Computed values

When BrCl4IK2Th [Cm, no. 8] is calculated with DD-PBE0, the computed minimum vertical band gap is 7.199 eV.
When elpasolite Br6Cs2LuNa is calculated with WC (remark: doubtful: it includes the strain energy of another functional's geometry), the heat of formation is -2.10 eV/atom.
When CdPbSe2 [Pmc21] is calculated with HSE12s (remark: without LO-TO splitting), the ω_max(Γ) is 191 cm⁻¹.
We ran DFT-PBEsol on AuCs3K2Sb2 [R-3m, no. 166] ((0001) plane strained biaxially by +2.4%) and found that its strain energy is 5.516 meV/atom and its direction-averaged in-plane stress σ_ip (positive for tension) is 0.880 GPa.